At the r2SCAN level, Ag2 Mo1 O4 in Fddd, no. 70 shows a clamped-ion permittivity ε∞ computed with the r2SCAN functional of 4.56.

At the r2SCAN level, Al1 Ge1 Si4 Ti3 in I4_1/amd, no. 141 shows a net magnetic moment μ of 0.0 μ_B/atom.

According to r²SCAN+rVV10, Cl2 O1 Ta1 in C2/m, no. 12 has a volume per atom of 20 A^3/atom.

According to HSE06, TiO(SO4)·H2O in P-1, no. 2 has a calculated minimum direct energy gap of 4.73 eV.

At the r2SCAN level, Ga3 Ir1 Ru3 Zn1 in R-3m, no. 166 shows a compression modulus of 227 GPa.

At the RPA on RPBE's orbitals, for r²SCAN's lowest face level, Rh2TlAl in P4/mmm shows a surface formation energy calculated within the random-phase approximation (RPA) of 1.36 J/m².

According to r2SCAN, the (110) surface of Cu2 Ni1 Si1 Te4 in I-42m, no. 121 has an electron work function of 5.0 eV.

At the RPBE level, the (10-11) surface of Pd3S2 in R32 shows a surface energy per unit area of 0.3 J/m².

At the HSE06 level, F1 Na3 Se1 in Pm-3m, no. 221 shows a calculated minimum direct energy gap of 3.38 eV, a calculated band gap in the presence of spin-orbit coupling of 3.17 eV, a calculated density of 3.05 g/cm^3 and an E_hull (compound itself excluded from the hull) of 28 meV/atom.

According to r2SCAN, Be2BPN4 in I-4 has a compression modulus of 271 GPa.

According to r²SCAN+rVV10, YGeCl in P4/nmm has a volume per atom of 21 A^3/atom.

According to r2SCAN, KTi4AsO2Te2 in P4/mmm has a shear modulus of elasticity of 38 GPa and a Young's modulus (Y) of 96 GPa.

At the r2SCAN level, C3 Ti2 Zr1 in P-3m1, no. 164 shows a volume per atom of 11 A^3/atom.

According to r2SCAN, the (110) surface of As32 Si8 Sn7 Ti1 Zn16 in P-4, no. 81 has a surface energy per unit area of 0.7 J/m².

According to r2SCAN, Ca1 N36 Na9 Zr24 in P2/m, no. 10 has a compression modulus of 133 GPa.

According to r²SCANh, O47 S1 Sb16 W8 in P1, no. 1 has a calculated band gap in the presence of spin-orbit coupling of 2.00 eV.

At the r²SCAN+rVV10 level, Ag in Cmmm, no. 65 shows a net magnetic moment μ of 0.0 μ_B/atom.

At the r2SCAN level, Fe3Co4Al in P4/mmm shows a calculated density of 7.81 g/cm^3, an E_hull (compound itself excluded from the hull) of -2 meV/atom, a cohesion energy of 4.87 eV/atom and a total DOS at the Fermi energy of 0.18 per eV per atom.

According to r2SCAN, the (100) surface of Al2 Be1 O4 in Fd-3m, no. 227 has a surface energy per unit area of 1.6 J/m².

At the RPBE level, the (21-3) surface of Ni13 Pd2 in P-1, no. 2 (remark: on (21−3), next to Ni) shows an activation barrier Ea for O2(ads) dissociation calculated with the RPBE functional of 0.31 eV and a RPBE transition-state energy for O2 dissociation of -1.27 eV.

According to r2SCAN, the (101) surface of MnP-type ZrTe in Pnma has a N2 adsorption energy ΔE_ads in the molecular state from r2SCAN of -1.90 eV.

According to r2SCAN, Al3 In1 N4 in I-42m, no. 121 has a compression modulus of 191 GPa.

At the r2SCAN level, Mg1 O4 Zn3 in P-43m, no. 215 shows a shear modulus of elasticity of 43 GPa and a Young's modulus (Y) of 118 GPa.

According to r2SCAN, Ga1 Pt4 Rh2 Th2 in C2/m, no. 12 has a calculated density of 15.17 g/cm^3, a cohesion energy of 6.40 eV/atom and a total DOS at the Fermi energy of 0.44 per eV per atom.

According to r²SCAN+rVV10, CaMgSn2N4 in R-3m has a net magnetic moment μ of 0.0 μ_B/atom.

According to r²SCAN+rVV10, the (100) surface of Lu2CdSe4 in Fd-3m (remark: may be polar) has a surface energy per unit area of 0.8 J/m².

At the PBEsol level, Hf5Ta2C6O2 in P-3m1 shows a net magnetic moment μ of 0.0 μ_B/atom.

At the r²SCAN+D4 level, Mo1 Ta2 Te6 in C2/m, no. 12 shows a compression modulus of 35 GPa.

At the r2SCAN level, Ba1 Ir4 Sb12 in Im-3, no. 204 shows a volume per atom of 25 A^3/atom.

At the r2SCAN level, Ga1 N4 Zr6 in Cmcm, no. 63 shows a shear modulus of elasticity of 106 GPa and a Young's modulus (Y) of 269 GPa.

According to r2SCAN, Ir14 Mo10 Ru15 Zn21 in C2/m, no. 12 has a calculated density of 12.90 g/cm^3, an E_hull (compound itself excluded from the hull) of 46 meV/atom, a cohesion energy of 4.90 eV/atom and a total DOS at the Fermi energy of 0.51 per eV per atom.

According to HSE06, F1 Na1 O4 V2 in Pmmn, no. 59 has a calculated energy band gap of 4.0 eV.